Calculated properties

Formula & System & Functional & Remark & Result \\
\hline
a-InGaZnO4 model prepared by cooling at 3 K/ps & O atom (bonded to 2 Ga and 1 Zn at 1.80 to 1.98 Å), pristine, quenched model 5 & r2SCAN with semicore states & such values missed their lab check; a learned potential made the glass; the sign means little, as η is near 1 & C_Q(¹⁷O) 4.34 MHz \\
amorphous SiO2 surface model (OH coverage = 4.1 nm⁻²) & band of the antisymmetric C-H stretch of CH3 bonded to N (the higher in wavenumber of 2 such; 4 modes per cell) at the reacting site before the step O-H* + O-Hf(C5H5)(NMe2)2* → (O)2Hf(C5H5)(NMe2)* + HNMe2 (earlier: HfCp(NMe2)3 binds at O-H and loses NMe2 as HNMe2), A_cell = 1.5 nm² & r2SCAN+rVV10 & not checked against measurements; one small patch, and a learned potential made the glass & IIR per cell (E ⊥ surface) 19 km/mol \\